Compound, Space group, Functional, Result
ordered Mg₀.₅Zn₀.₅, "R3̄m, #166", DFT (PBE), crystallographic density Dx 3.958 g cm⁻³; avg. NN distance rNN 2.883 angstrom; lattice constant a 3.100 angstrom; lattice parameter c 13.57 angstrom; closest interatomic contact involving zinc 2.883 angstrom
YSi₂NbO₈, "I4̄m2, #119", DFT (PBE), crystallographic density Dx 4.476 g cm⁻³; avg. NN distance rNN 1.732 angstrom; lattice constant a 6.734 angstrom; lattice parameter c 5.987 angstrom; ⟨d⟩ from the Y site to its 8 NNs 2.299 angstrom
PbAl2HfO6, I-42m, DFT (PBEsol), crystallographic density Dx 8.670 g cm⁻³; avg. NN distance rNN 1.992 angstrom; lattice constant a 5.211 angstrom; lattice parameter c 7.556 angstrom; ⟨d⟩ from the Pb site to its 20 NNs 2.887 angstrom
NiCu₃, "Pm3̄m, #221", DFT (PBEsol), crystallographic density Dx 9.382 g cm⁻³; avg. NN distance rNN 2.499 angstrom; lattice constant a 3.534 angstrom; ⟨d⟩ from the Ni site to its 12 NNs 2.499 angstrom
AuSbAsCl, "R3m, #160", DFT (PBEsol), crystallographic density Dx 7.574 g cm⁻³; avg. NN distance rNN 2.729 angstrom; lattice constant a 3.803 angstrom; lattice parameter c 22.53 angstrom; ⟨d⟩ from the Cl site to its 13 NNs 3.489 angstrom
NaAgTa₂O₆, "R3, #146", DFT (PBEsol), crystallographic density Dx 8.192 g cm⁻³; avg. NN distance rNN 2.064 angstrom; lattice constant a 5.494 angstrom; lattice parameter c 13.70 angstrom; ⟨d⟩ from the Na site to its 6 NNs 2.591 angstrom
Na₂BiAsSnS₆, "P3, #143", r2SCAN meta-GGA, crystallographic density Dx 4.044 g cm⁻³; avg. NN distance rNN 2.520 angstrom; lattice constant a 6.704 angstrom; lattice parameter c 6.761 angstrom; ⟨d⟩ from the Na site to its 11 NNs 3.328 angstrom
Si₃N₂P₂, "Pm, #6", DFT (PBE), crystallographic density Dx 3.020 g cm⁻³; avg. NN distance rNN 1.945 angstrom; lattice constant a 7.538 angstrom; length of lattice vector b 3.116 angstrom; lattice parameter c 8.541 angstrom; conventional unit cell angle β 107.2 °